Within transition-state theory on optB88-vdW//r2SCAN+rVV10, the reaction HfCp(NMe2)3 → C11H22HfN3* + H* (by C-H scission; HfCp(NMe2)3 = (cyclopentadienyl)tris(dimethylamido)hafnium) at a full inhibitor layer of trimethoxy(propyl)silane (bound by Si(nPr)(OMe)3 → SiC6H15O3* + ½ H2; 1.9 per nm²), less one molecule per cell, on bare Ru(0001) surface (1.57 nm² supercell, gas pressure 10 Pa) (remark: not checked against measurements; with estimated vibrations) is found to have a Arrhenius activation energy of the reaction from the adsorbed state (250 °C) of 0.58 eV, a log10 of the rate constant of the reaction from the adsorbed state in s⁻¹ (250 °C) of 7.5, a log10 of the reverse rate constant in s⁻¹ (250 °C) of 6.0 and a log10 of the reaction probability per collision (250 °C) of 0.0.

The reaction MoCl5 → MoCl4* + Cl* at a full inhibitor layer of 1-hexene (bound by BuCHCH2 → C6H11* + ½ H2; 3.4 per nm²) on bare W(110) surface (1.48 nm² supercell, gas pressure 10 Pa) was studied in transition-state theory on r2SCAN+rVV10 (remark: not checked against measurements; from a constrained structure, not a true saddle; the adsorbed precursor is ionized, so this holds only at about one per cell; the inhibitors move aside, over an unknown barrier; the rate leaves out the wait in a deeper state, so may be far too fast; the top may be a constrained point on the way into the layer; with estimated vibrations), where its Arrhenius activation energy of the reaction from the adsorbed state (400 °C) equals 0.76 eV, its log10 of the prefactor of the reaction from the adsorbed state in s⁻¹ (400 °C) equals 12.2 and its log10 of the rate constant of the reaction from the adsorbed state in s⁻¹ (400 °C) equals 6.4.

The reaction N-H* + MoO2Cl2 → N-MoO2Cl* + HCl at a full inhibitor layer of trichloro(propyl)silane (bound by Si(nPr)Cl3 + H* → SiC3H7Cl2* + HCl; 2.6 per nm²), less one molecule per cell, on amorphous Si3N4 with 4.3×10¹⁴ cm⁻² NH2 and 4.3×10¹⁴ cm⁻² NH (1.16 nm² supercell, gas pressure 10 Pa) was studied in transition-state theory on r2SCAN+rVV10 (remark: not checked against measurements; from a constrained structure, not a true saddle; its edge-sharing tetrahedra may be unusually reactive; one patch of a glass that a learned potential made; the slab has a lower form; with estimated vibrations), where its Arrhenius activation energy of the reaction from the adsorbed state (400 °C) equals 0.90 eV, its log10 of the prefactor of the reaction from the adsorbed state in s⁻¹ (400 °C) equals 12.4, its log10 of the rate constant of the reaction from the adsorbed state in s⁻¹ (400 °C) equals 5.6 and its log10 of the reaction probability per collision (400 °C) equals -7.3.

Within transition-state theory on optB88-vdW//r2SCAN+rVV10, the reaction Hf(NMe2)4 → C8H23HfN4* + H* (by C-H scission; Hf(NMe2)4 = tetrakis(dimethylamido)hafnium) at a full inhibitor layer of aniline (bound by aniline → C6H6N* + ½ H2; 4.3 per nm²), less one molecule per cell, on clean NiAl (110) facet (0.92 nm² supercell, gas pressure 10 Pa) (remark: not checked against measurements; crowded by its periodic images; with estimated vibrations) is found to have a Arrhenius activation energy of the reaction from the adsorbed state (250 °C) of 1.39 eV and a log10 of the rate constant of the reaction from the adsorbed state in s⁻¹ (250 °C) of -4.8.

The reaction Si-H* + AcOH → Si-OAc* + H2 (AcOH = acetic acid) on Si(100) (2×1) reconstructed surface with every dimer atom capped by one H (1.18 nm² supercell, gas pressure 10 Pa) was studied in transition-state theory on ωB97M-V//r2SCAN+rVV10 (remark: r2SCAN+rVV10 missed its lab check on sticking probabilities), where its Arrhenius activation energy of the reaction from the adsorbed state (250 °C) equals 1.30 eV, its log10 of the rate constant of the reaction from the adsorbed state in s⁻¹ (250 °C) equals -0.7, its log10 of the reverse rate constant in s⁻¹ (250 °C) equals -7.3 and its log10 of the reaction probability per collision (250 °C) equals -13.4.

Within transition-state theory on r2SCAN+rVV10, the reaction O-H* + BuCHCH2 → O-(BuCHCH2·H)* (BuCHCH2 = 1-hexene) on amorphous HfO2 with 6.7 OH per nm² (1.19 nm² cell, gas at 10 Pa) (remark: this method missed its lab check on sticking probabilities; one patch of a glass that a learned potential made) is found to have a Arrhenius activation energy of the reaction from the adsorbed state (250 °C) of 1.56 eV, a log10 of the prefactor of the reaction from the adsorbed state in s⁻¹ (250 °C) of 10.2, a log10 of the rate constant of the reaction from the adsorbed state in s⁻¹ (250 °C) of -4.9 and a log10 of the forward rate per site in s⁻¹, ignoring the reverse reaction (250 °C) of -10.0.

The reaction Ru(tmm)(CO)3 → Ru(tmm)(CO)2* + CO (Ru(tmm)(CO)3 = tricarbonyl(trimethylenemethane)ruthenium) at a full inhibitor layer of (dimethylamino)trimethylsilane (bound by SiMe3(NMe2) + H* → SiC3H9* + C2H7N; 2.7 per nm²) on non-crystalline Al2O3 with 7.2 surface OH groups per square nanometer (1.11 nm² supercell, gas pressure 10 Pa) was studied in transition-state theory on rev-vdW-DF2//r2SCAN+rVV10 (remark: not checked against measurements; a higher saddle may lie on the way; from a constrained structure, not a true saddle; one patch of a glass that a learned potential made; the slab has a lower form; with estimated vibrations), where its Arrhenius activation energy of the reaction from the adsorbed state (250 °C) equals 3.43 eV, its log10 of the rate constant of the reaction from the adsorbed state in s⁻¹ (250 °C) equals -19.7 and its log10 of the reaction probability per collision (250 °C) equals -32.8.

Within transition-state theory on HSE06-D3(BJ)//r2SCAN+rVV10, the reaction Ru(CO)3(dmbd·H)* + H2 → RuH(CO)3* + dmbd·H2 on amorphous Ta2O5 with 4.7 OH per nm², carrying the product of O-H* + Ru(dmbd)(CO)3 → O-Ru(CO)3(dmbd·H)* (1.27 nm² supercell, gas pressure 10 Pa) (remark: not checked against measurements; a higher saddle may lie on the way; one patch of a glass that a learned potential made; the precursor's own reaction is doubtful; the slab has a lower form) is found to have a Arrhenius activation energy of the reaction from the adsorbed state (250 °C) of 0.59 eV, a log10 of the rate constant of the reaction from the adsorbed state in s⁻¹ (250 °C) of 5.0, a log10 of the reverse rate constant in s⁻¹ (250 °C) of 5.7 and a log10 of the reaction probability per collision (250 °C) of -7.2.

Within transition-state theory on rev-vdW-DF2//r2SCAN+rVV10, the reaction O-H* + Mo(MeCp)(CO)2(NO) → O-Mo(CO)2(NO)* + MeCpH (Mo(MeCp)(CO)2(NO) = dicarbonyl(methylcyclopentadienyl)(nitrosyl)molybdenum) on SiOCH model surface of methylated a-SiO2 (2.8 Si-CH3/nm², 1.4 OH/nm²) (1.45 nm² supercell, gas pressure 10 Pa) (remark: this method missed its lab check on sticking probabilities; one patch of a glass that a learned potential made; the slab may have a lower form) is found to have a Arrhenius activation energy of the reaction from the adsorbed state (250 °C) of 1.21 eV, a log10 of the rate constant of the reaction from the adsorbed state in s⁻¹ (250 °C) of 0.9, a log10 of the reverse rate constant in s⁻¹ (250 °C) of 8.8 and a log10 of the reaction probability per collision (250 °C) of -11.8.

The reaction [C4H9S]* + Hf(NMe2)4 → NMe2* + [C4H9S]Hf(NMe2)3 (Hf(NMe2)4 = tetrakis(dimethylamido)hafnium) at a full inhibitor layer of butanethiol (bound by BuSH + OH* → C4H9S* + H2O; 5.7 per nm²) on wurtzite CoO(0001) with 5.7 bridging OH per nm² (a model of cobalt's native oxide) (1.40 nm² cell, gas at 10 Pa) was studied in transition-state theory on r2SCAN+rVV10 (remark: not checked against measurements; from a constrained structure, not a true saddle; with estimated vibrations), where its Arrhenius activation energy of the reaction from the adsorbed state (250 °C) equals 7.68 eV, its log10 of the prefactor of the reaction from the adsorbed state in s⁻¹ (250 °C) equals 9.9, its log10 of the rate constant of the reaction from the adsorbed state in s⁻¹ (250 °C) equals -64.1 and its log10 of the reaction probability per collision (250 °C) equals -78.9.

Within transition-state theory on optB88-vdW//r2SCAN+rVV10, the reaction [C8H17S]* + Ru(tmm)(CO)3 → [C8H17S]Ru(tmm)(CO)2* + CO (Ru(tmm)(CO)3 = tricarbonyl(trimethylenemethane)ruthenium) at a full inhibitor layer of 1-octanethiol (bound by OctSH → C8H17S* + ½ H2; 6.1 per nm²), less one molecule per cell, on bare Cu(111) surface (1.48 nm² supercell, gas pressure 10 Pa) (remark: not checked against measurements; a structure isn't fully relaxed; from a constrained structure, not a true saddle; other bonds change too; with estimated vibrations) is found to have a Arrhenius activation energy of the reaction from the adsorbed state (250 °C) of 3.32 eV, a log10 of the rate constant of the reaction from the adsorbed state in s⁻¹ (250 °C) of -19.0 and a log10 of the reaction probability per collision (250 °C) of -30.0.

Within transition-state theory on optB88-vdW//r2SCAN+rVV10, the reaction O-H* + Hf(NMe2)4 → O-Hf(NMe2)3* + HNMe2 (Hf(NMe2)4 = tetrakis(dimethylamido)hafnium) at a full inhibitor layer of (dimethylamino)trimethylsilane (bound by SiMe3(NMe2) + H* → SiC3H9* + C2H7N; 2.7 per nm²), less one molecule per cell, on a-MoO3 with 4.1 OH/nm² (Mo native oxide model) (1.46 nm² supercell, gas pressure 10 Pa) (remark: not checked against measurements; from a constrained structure, not a true saddle; its electronic state is in doubt; one patch of a glass that a learned potential made; the true top may be higher; with estimated vibrations) is found to have a Arrhenius activation energy of the reaction from the adsorbed state (250 °C) of 0.75 eV, a log10 of the rate constant of the reaction from the adsorbed state in s⁻¹ (250 °C) of 5.4, a log10 of the reverse rate constant in s⁻¹ (250 °C) of 4.1 and a log10 of the reaction probability per collision (250 °C) of -0.1.

Within transition-state theory on HSE06-D3(BJ)//r2SCAN+rVV10, the reaction MoO2Cl* + H2 → MoHO2* + HCl on AlN(0001) with its topmost Al atoms 75% NH2-capped and 25% NH3-capped, following MoO2Cl2 chemisorption via N-H* + MoO2Cl2 → N-MoO2Cl* + HCl (1.00 nm² supercell, gas pressure 10 Pa) (remark: not checked against measurements; the polar slab has an unscreened field; the precursor's own reaction is doubtful; the reference surface relaxed to a lower form) is found to have a Arrhenius activation energy of the reaction from the adsorbed state (250 °C) of 1.45 eV, a log10 of the rate constant of the reaction from the adsorbed state in s⁻¹ (250 °C) of -4.6 and a log10 of the reaction probability per collision (250 °C) of -17.1.

The reaction PCl3 → PCl2* + Cl* on bare (100)-oriented Ge surface reconstructed into a p(2×2) pattern of tilted dimers (1.28 nm² supercell, gas pressure 10 Pa) was studied in transition-state theory on HSE06-D3(BJ)//r2SCAN+rVV10 (remark: r2SCAN+rVV10 missed its lab check on sticking probabilities; a lower path may exist), where its Arrhenius activation energy of the reaction from the adsorbed state (250 °C) equals 0.41 eV, its log10 of the rate constant of the reaction from the adsorbed state in s⁻¹ (250 °C) equals 9.0, its log10 of the reverse rate constant in s⁻¹ (250 °C) equals -4.0 and its log10 of the forward rate per site in s⁻¹, ignoring the reverse reaction (250 °C) equals 4.3.

Within transition-state theory on HSE06-D3(BJ)//r2SCAN+rVV10, the reaction O-H* + Hf(OtBu)4 → O-Hf(OtBu)3* + tBuOH (Hf(OtBu)4 = tetrakis(tert-butoxo)hafnium) on hydroxylated monoclinic ZrO2 (-111) surface with a bridging OH density of 4.5 nm⁻² (1.33 nm² supercell, gas pressure 10 Pa) (remark: r2SCAN+rVV10 missed its lab check on sticking probabilities; includes a rearrangement of the surface) is found to have a Arrhenius activation energy of the reaction from the adsorbed state (250 °C) of 0.46 eV and a log10 of the rate constant of the reaction from the adsorbed state in s⁻¹ (250 °C) of 9.1.

Within transition-state theory on HSE06-D3(BJ)//r2SCAN+rVV10, the reaction MoO2Cl* + H2 → MoHO2* + HCl on amorphous TiO2 with 4.1 OH per nm², carrying the product of O-H* + MoO2Cl2 → O-MoO2Cl* + HCl (1.46 nm² cell, gas at 10 Pa) (remark: not checked against measurements; one patch of a glass that a learned potential made; the precursor's own reaction is doubtful) is found to have a Arrhenius activation energy of the reaction from the adsorbed state (250 °C) of 1.33 eV, a log10 of the rate constant of the reaction from the adsorbed state in s⁻¹ (250 °C) of -3.6, a log10 of the reverse rate constant in s⁻¹ (250 °C) of 5.5, a Arrhenius activation energy of desorption of the gaseous product (250 °C) of 0.35 eV, a log10 of the rate constant of desorption of the gaseous product in s⁻¹ (250 °C) of 11.7 and a log10 of the reaction probability per collision (250 °C) of -15.8.